Simulation summary

* PaNBr (space group R-3m): r²SCAN + SOC spin-orbit-induced spin splitting in the valence band 0.00 meV, valence-band spin-splitting constant 0.00 eV Å, conduction-band spin splitting 0.00 meV, SOC-induced spin-splitting parameter α (conduction band) 0.00 eV Å
* cubic BaF2 (space group Fm-3m): r²SCAN + SOC spin-orbit-induced spin splitting in the valence band 0.00 meV, valence-band spin-splitting constant 0.00 eV Å, conduction-band spin splitting 0.00 meV, SOC-induced spin-splitting parameter α (conduction band) 0.00 eV Å
* PtGe2Te2S2 (space group C2/m): r²SCAN + SOC spin-orbit-induced spin splitting in the valence band 0.00 meV, valence-band spin-splitting constant 0.00 eV Å, conduction-band spin splitting 0.00 meV, SOC-induced spin-splitting parameter α (conduction band) 0.00 eV Å
* AcY2Na3S6 (space group C2/m): r²SCAN + SOC spin-orbit-induced spin splitting in the valence band 0.00 meV, valence-band spin-splitting constant 0.00 eV Å, conduction-band spin splitting 0.00 meV, SOC-induced spin-splitting parameter α (conduction band) 0.00 eV Å